With r2SCAN, we obtain for the (110) facet of GaSn2Bi [I-42d, tetragonal] (t_film = 9.1 Å) a density of electronic states g(E) within roughly 0.2 eV on either side of the Fermi level of 0.153 states/eV per atom.